Simulation summary

HSE06 run on ZnSiN2 in R3m, No. 160 finished: calculated VBM–CBM gap = 1.98 eV
r2SCAN run on Mn5FeSi2 in Amm2 finished: calculated VBM–CBM gap = 0.00 eV
HSE06@PBE run on ZnSiO3 in Ibam, No. 72, starting from the C2/c structure finished: calculated VBM–CBM gap = 5.44 eV
r2SCAN run on Ti2AlCu in P4mm, No. 99 finished: calculated VBM–CBM gap = 0.00 eV
PBE+D3(BJ) run on NbWS2Te2 in P3m1, No. 156, +1% uniaxial deformation along [1-100], cell otherwise fixed finished: calculated VBM–CBM gap = 0.00 eV
HSE06@PBE run on thortveitite-type In2Si2O7 finished: calculated VBM–CBM gap = 4.70 eV
B3LYP run on Cs2Rb2Cl3Br in P4mm, No. 99, ε_biax = +1.6% in the (100) plane finished: calculated VBM–CBM gap = 6.03 eV
vdW-DF-cx run on Ga4TeSe2S in P3m1, No. 156 finished: calculated VBM–CBM gap = 0.54 eV
HSE06 run on Ag2InGaS4 in I-4, No. 82, [001] axis strained uniaxially by -2.4% finished: calculated VBM–CBM gap = 1.30 eV
GW (G0W0 from PBE) run on ordered Hf0.5Zr0.5S2 in P2/m, No. 10 finished: calculated VBM–CBM gap = 1.53 eV
PBEsol run on zinc-blende ZnS finished: calculated VBM–CBM gap = 2.09 eV [experiment: band gap 3.67 eV (zinc-blende, 298 K, direct, optical absorption)]
PBE run on beta-cristobalite SiO2 in Fd-3m, No. 227 finished: calculated VBM–CBM gap = 5.45 eV [experiment: SiO2 (phase not stated): band gap 9.0 eV (300 K)]
HSE06@PBE run on ordered Sn0.25Si0.75C in P3m1, No. 156, ε_biax = +1% in the (0001) plane finished: calculated VBM–CBM gap = 2.02 eV
r2SCAN run on SrSb2Ta2O9 in I4/mmm, at 4 GPa finished: calculated VBM–CBM gap = 2.41 eV
PBEsol run on NbRu in P4/mmm, No. 123, pressurized to 10 GPa finished: calculated VBM–CBM gap = 0.00 eV
r2SCAN run on pyrophanite (MnTiO3) in R-3, -4.5% biaxial strain in the (0001) plane finished: calculated VBM–CBM gap = 1.69 eV
HSE06 run on BaSrMn2O5 in Pmc21, spins ferromagnetic finished: calculated VBM–CBM gap = 1.41 eV
HSE06 run on ordered Sn0.25Si0.75O2 in Pmm2, No. 25 finished: calculated VBM–CBM gap = 5.01 eV
HSE06@PBE run on La2AlLuO6 in P3m1, No. 156 finished: calculated VBM–CBM gap = 3.96 eV
HSE06@PBE run on Na2KTlF6 in Fm-3m, No. 225 finished: calculated VBM–CBM gap = 5.29 eV
revPBE+D3(BJ) run on LuAlO3 in R-3c, No. 167, fixed ScAlO3 cell finished: calculated VBM–CBM gap = 5.71 eV
PBE0 run on CsAuSe in Cmcm, No. 63 finished: calculated VBM–CBM gap = 3.01 eV
GW (G0W0 from PBE) run on Ti2CO2 in I-4m2, at 12 GPa finished: calculated VBM–CBM gap = 1.28 eV
WC run on TiWN2 in P-6m2, No. 187 finished: calculated VBM–CBM gap = 0.00 eV